Computed values

Within r2SCAN+rVV10, CrHfCN [I-4m2] (periodic 1/1 multilayer) is found to have a net magnetic moment μ of 0.67 μ_B/atom.

Gd3InO [Pm-3m] was studied in HSE06 (remark: doubtful: it includes the strain energy of another functional's geometry), where its formation energy from the elements equals -1.42 eV/atom.

MgLa2N2 [I4/mmm] was studied in PET-OMAD-S (machine-learned potential), where its formation energy from the elements equals -1.02 eV/atom.

NiPtAuZn [P4/mmm] (1 + 1 superlattice) was studied in r2SCAN, where its mean atomic volume equals 14.2 Å³ per atom.

Within vdW-DF2, Na2TiAlTe4 [P-3m1] (periodic 2/2 multilayer) is found to have a net magnetic moment μ of 0.12 μ_B/atom.

HfPtCo2Ni2 [Imm2] (1 + 1 superlattice) was studied in SevenNet-0 (machine-learned potential), where its mean atomic volume equals 12.8 Å³ per atom.

Within LDA, NbCuNi [Pma2] (periodic 2/2 multilayer) is found to have a density of states within about 0.4 eV of the Fermi energy of 1.308 states/eV per atom.

Pt4CoNi [P4/nmm] was studied in LDA (remark: doubtful: it includes the strain energy of another functional's geometry), where its formation energy from the elements equals -0.06 eV/atom.